Simulation summary

formula & symmetry & case & functional & remark & result \\
\hline
ScHfN2 & R-3m & - & PET-MAD-S 1.6 (machine-learned potential) & without LO-TO splitting & top optical phonon 576 cm-1 \\
Ca2VAsO7 & Cm & uniaxial strain ε = -0.5% along [100] & vdW-DF-cx & - & calculated band gap 3.61 eV \\